Calculated properties

According to HSE06, regular C-C bond + 2 H, SiO₂ on polar 4H-SiC faces, model 4 (1.1 Å into the 4H-SiC from its (0001) silicon-face interface with SiO₂ (interface 1)) (remark: one site in one model; the passivant doesn't stay bonded at the defect; its depth differs with its charge; this method missed its lab check) has a transition level above valence band of 4H-SiC (+2/0) of 0.52 eV.